Compound & Theory & Remark & Minimum energy thermochemically required for the reaction at 0 K [eV] \\
\hline
the gas-phase dissociative ionization e⁻ + WHF5 → WHF4⁺ + F + 2 e⁻ & CCSD(T)//ωB97X-D3(BJ) & not checked against measurements & 13.25 \\
gas-phase dissociative electron attachment e⁻ + Hf(NMe2)(OH)3 → Hf(OH)3 + NMe2⁻ & B2GP-PLYP-D3(BJ)//ωB97X-D3(BJ) & not checked against measurements & 3.57 \\
gas-phase EI fragmentation B(SiCl3)Cl2 + e⁻ → [B(SiCl3)Cl]⁺ + Cl + 2e⁻ & ωB97M-V//ωB97X-D3(BJ) & not checked against measurements & 12.29 \\
dissociative attachment process e + SiH2FBr → F⁻ + SiH2Br in the gas phase & ωB97M-V//ωB97X-D3(BJ) & not checked against measurements & 3.20 \\